Simulation summary

MS1 run on AgC4N3 (Ima2), external pressure of 4 GPa (remark: doubtful) finished: harmonic mean of the directional hole effective masses = 2.572 m_e
GGA-PBEsol run on Lu2SSe2 (C2/m), C2/m ordered phase (remark: doubtful: it relaxed to a cell whose proportions differ from the given one's by over 8%) finished: harmonic mean of the directional hole effective masses = 0.338 m_e, energy per atom referenced to the Immm atomic arrangement = -13.41 meV atom⁻¹
LDA run on LiBiO3 (lithium bismuth oxide) (R3c), at the lattice parameters of LiNbO3 finished: harmonic mean of the directional hole effective masses = 1.683 m_e
SOGGA run on InGeS3 (C2/m), at 0.5 GPa (remark: doubtful) finished: harmonic mean of the directional hole effective masses = 0.751 m_e
WC run on SrAu2GeS2Se2 (P1) finished: harmonic mean of the directional hole effective masses = 0.807 m_e
vdW-DF-C09 run on ordered Mg0.125Zn0.875O (Cm), biaxially strained by +1.6% in the (100) plane, cell otherwise fixed finished: harmonic mean of the directional hole effective masses = 0.599 m_e
r2SCAN+rVV10 run on CdMg3Zn4Se8 (P3m1) finished: harmonic mean of the directional hole effective masses = 0.500 m_e
r²SCAN run on InAl3P3Sb (Pmm2), uniaxial strain ∥ [001]: +1% (remark: doubtful) finished: harmonic mean of the directional hole effective masses = 0.286 m_e
GGA-PBEsol run on CdMg7S6Se2 (P3m1), (0001) plane strained biaxially by +2% finished: harmonic mean of the directional hole effective masses = 0.668 m_e, elastic strain energy = 5.363 meV atom⁻¹, average in-plane stress (tensile positive) = 1.841 GPa
r2SCAN+rVV10 run on Mg2AgAlTe4 (magnesium silver aluminum telluride) (I-42m), (100) plane strained biaxially by -1% finished: harmonic mean of the directional hole effective masses = 0.469 m_e, elastic strain energy = 0.886 meV atom⁻¹, average in-plane stress (tensile positive) = -0.443 GPa
HSE run on LuScH4F2 (I4/mmm) (remark: doubtful) finished: harmonic mean of the directional hole effective masses = 0.651 m_e
r2SCAN-L run on SrCaTi2N4 (strontium calcium titanium nitride) (P4mm) finished: harmonic mean of the directional hole effective masses = 0.454 m_e
r2SCAN+rVV10 run on RaSrSTe (R3m) finished: harmonic mean of the directional hole effective masses = 0.517 m_e
LMBJ run on BaAlBO3F2 (P63/m), external pressure of 12 GPa (remark: doubtful) finished: harmonic mean of the directional hole effective masses = 4.393 m_e
LDA run on C6H2F4O2 (P21/c), (010) plane strained biaxially by +2% (remark: doubtful) finished: harmonic mean of the directional hole effective masses = 7.586 m_e
r2SCAN+D3(BJ) run on C10H10Cl4N2Pt (C2/m), external pressure of 3 GPa (remark: doubtful) finished: harmonic mean of the directional hole effective masses = 4.099 m_e
GGA-PBEsol run on KInMo2O8 (P-3m1) (remark: doubtful) finished: harmonic mean of the directional hole effective masses = 2.857 m_e
MS-PBEl run on Pb2CaB6O12 (R-3), (0001) plane strained biaxially by -2.25% finished: harmonic mean of the directional hole effective masses = 1.584 m_e
GLLB-SC run on Cd2ZnS2Se (Imm2) finished: harmonic mean of the directional hole effective masses = 0.341 m_e
LAK run on LuBiC3N6 (R3), (0001) plane strained biaxially by -2% (remark: doubtful) finished: harmonic mean of the directional hole effective masses = 1.984 m_e
LDA run on C6H9InF3NO (P21/c) (remark: doubtful) finished: harmonic mean of the directional hole effective masses = 8.084 m_e
r²SCAN run on Y2NOCl (P3m1) (remark: doubtful) finished: harmonic mean of the directional hole effective masses = 1.134 m_e
r2SCAN+D3(BJ) run on YbOCl (R-3m), uniaxial strain ∥ [11-20]: -3% (remark: 4f levels left out) finished: harmonic mean of the directional hole effective masses = 1.782 m_e, elastic strain energy = 7.060 meV atom⁻¹, σ (uniaxial, tension positive) = -4.126 GPa
r2SCAN+D4 run on Al2SeSCl2 (Pm), +2.4% uniaxial strain along [010], other dimensions held finished: harmonic mean of the directional hole effective masses = 1.574 m_e, median ħω of optical transitions = 8.045 eV